Calculated properties

Compound	Case	Functional	Remark	Result
dissociation of adsorbed Ir(cyclo[CH₂CH₂CHCHCH₂CHCHCH]) into Ir* and cyclo[CH₂CH₂CHCHCH₂CHCHCH]* on Ir(100)	-	r2SCAN+rVV10//rev-vdW-DF2	the same calculation in rev-vdW-DF2 missed its lab check; DFT didn't follow the whole path	activation barrier from the adsorbed reactant 1.09 eV
elementary step HCOOH* → CHOH* + O* on EtCp-covered Rh(111) (1.9 EtCp nm⁻²)	1.57 nm² cell	r2SCAN+rVV10//rev-vdW-DF2	the same calculation in rev-vdW-DF2 missed its lab check on clean surfaces' barriers; the slab's lower magnetic state isn't used	activation barrier from the adsorbed reactant 0.93 eV; reverse activation barrier from the separately adsorbed products 0.70 eV